## amorphous SiO2 surface with 4.1 fluorine atoms per square nanometer, etch step (*O)3SiF + CH3F(g) → (*O)2SiF2 + *OCH3 (CH3F breaking the Si-O back bond), at the Si that starts bonded to F at 1.56, O at 1.61, O at 1.62 and O at 1.64 Å, whose 1.61 Å bond breaks, 1.45 nm² cell
transition-state theory on RPBE//r2SCAN+rVV10 results
remark: r2SCAN+rVV10 missed its lab check on barriers; one patch of a glass that a learned potential made; one site of one small amorphous model; other bonds change too; the surface is metastable, as it has a lower form
log10 of the elementary-step rate per free surface site in s⁻¹ from the gas at p = 1 Torr and T = 25 °C: -48.1
log10 of the elementary-step rate per free surface site in s⁻¹ from the gas at p = 1 Torr and T = 250 °C: -26.6
log10 of the elementary-step rate per free surface site in s⁻¹ from the gas at p = 1 Torr and T = 600 °C: -14.9

## α-Al2O3(0001) bearing 15.3 bridging OH per nm² (hydroxylated), reaction O-AlMeCl* + H2O2 → O-AlCl(OMe)* + H2O (oxidant's insertion; following O-H* + AlMe2Cl → O-AlMeCl* + CH4; the grafted Al is bonded to one O and two OH of the surface), 1.37 nm² cell
transition-state theory on HSE06-D3(BJ)//r2SCAN+rVV10 results
remark: not checked against measurements; a structure isn't fully relaxed
common logarithm of the reaction rate in s⁻¹ per open site under 1 Torr of reactant gas at 100 °C: -3.3
common logarithm of the reaction rate in s⁻¹ per open site under 1 Torr of reactant gas at 200 °C: -2.5
common logarithm of the reaction rate in s⁻¹ per open site under 1 Torr of reactant gas at 300 °C: -2.0
common logarithm of the reaction rate in s⁻¹ per open site under 1 Torr of reactant gas at 400 °C: -1.5
log10(k/s⁻¹) from the adsorbed state at 100 °C: 0.3
log10(k/s⁻¹) from the adsorbed state at 200 °C: 2.9

## bare GaP(110), etch step *GaCl2 + HCl(g) → *GaCl2-Cl + H (on 1 P), where Cl is shared with Ga (HCl splitting its H-Cl bond; once the site has reacted with 2 HCl), 1.25 nm² cell
transition-state theory on ωB97M-V//r2SCAN+rVV10 results
remark: not checked against measurements
log10 of the gas-surface reaction rate per open site in s⁻¹ at 1 Torr and 25 °C, gas phase as the initial state: 3.8
log10 of the gas-surface reaction rate per open site in s⁻¹ at 1 Torr and 250 °C, gas phase as the initial state: 3.3
log10 of the gas-surface reaction rate per open site in s⁻¹ at 1 Torr and 600 °C, gas phase as the initial state: 3.1
log10 k (k in s⁻¹) at 25 °C, starting from an intermediate: -8.0
log10 k (k in s⁻¹) at 250 °C, starting from an intermediate: 0.9
log10 k (k in s⁻¹) at 600 °C, starting from an intermediate: 5.7

## otherwise H-covered cubic SiC(001)-2×1 (3C polytype), reaction H(g) + Cl* → HCl(g) (abstraction by a radical) at a surface Si atom, a neighbouring Si bears H, 1.52 nm² cell
transition-state theory on HSE06-D3(BJ)//r2SCAN+rVV10 results
remark: r2SCAN+rVV10 missed its lab check on barriers
common logarithm of the barrier-crossing frequency per free site, in s⁻¹, from the gas at 1 Torr and 1100 °C: 3.9
common logarithm of the barrier-crossing frequency per free site, in s⁻¹, from the gas at 1 Torr and 1350 °C: 4.2
common logarithm of the barrier-crossing frequency per free site, in s⁻¹, from the gas at 1 Torr and 1600 °C: 4.4

## clean Si(111)-2×2 with adatoms, reaction Si2Cl6(g) → Si2Cl5* + Cl* (dissociative adsorption; Si2Cl5 goes to the Si rest atom and Cl to the Si adatom) at an adatom and the nearest rest atom (bare Si and bare Si), 1.54 nm² cell
transition-state theory on RPBE//r2SCAN+rVV10 results
remark: r2SCAN+rVV10 missed its lab check on barriers
common logarithm of the barrier-crossing frequency per free site, in s⁻¹, from the gas at 1 Torr and 400 °C: -7.3
common logarithm of the barrier-crossing frequency per free site, in s⁻¹, from the gas at 1 Torr and 600 °C: -5.6
common logarithm of the barrier-crossing frequency per free site, in s⁻¹, from the gas at 1 Torr and 800 °C: -4.4
common logarithm of the barrier-crossing frequency per free site, in s⁻¹, from the gas at 1 Torr and 1000 °C: -3.6

## H-saturated diamond(111) with every topmost C atom capped by one H, etch step (*C)3CH + HF(g) → (*C)2CHF + *CH (HF breaking the C-C back bond), 0.88 nm² cell
transition-state theory on RPBE//r2SCAN+rVV10 results
remark: r2SCAN+rVV10 missed its lab check on barriers
log10 of the elementary-step rate per free surface site in s⁻¹ from the gas at p = 1 Torr and T = 25 °C: -96.2
log10 of the elementary-step rate per free surface site in s⁻¹ from the gas at p = 1 Torr and T = 250 °C: -53.7
log10 of the elementary-step rate per free surface site in s⁻¹ from the gas at p = 1 Torr and T = 600 °C: -31.1

## otherwise chlorine-covered germanium (001)-(2×1) surface, reaction BCl3(g) → BCl2* + Cl* (dissociative adsorption) at the two atoms of one dimer (bare Ge and bare Ge), 2.56 nm² cell
transition-state theory on RPBE//r2SCAN+rVV10 results
remark: r2SCAN+rVV10 missed its lab check on barriers; a barrierless path may exist
common logarithm of the barrier-crossing frequency per free site, in s⁻¹, from the gas at 1 Torr and 300 °C: -3.9
common logarithm of the barrier-crossing frequency per free site, in s⁻¹, from the gas at 1 Torr and 400 °C: -3.1
common logarithm of the barrier-crossing frequency per free site, in s⁻¹, from the gas at 1 Torr and 500 °C: -2.5

## H-passivated AlN(0001) (2×2) surface with N adatoms, reaction GeH4(g) + H* → GeH3* + H2(g) (exchange with a surface group; the molecule's H atom bonds to the surface group's H atom, and the rest of the molecule stays on the surface) at a surface N adatom, 1.00 nm² cell
transition-state theory on RPBE//r2SCAN+rVV10 results
remark: not checked against measurements
common logarithm of the barrier-crossing frequency per free site, in s⁻¹, from the gas at 1 Torr and 1100 °C: -8.1
common logarithm of the barrier-crossing frequency per free site, in s⁻¹, from the gas at 1 Torr and 1350 °C: -6.3
common logarithm of the barrier-crossing frequency per free site, in s⁻¹, from the gas at 1 Torr and 1600 °C: -5.0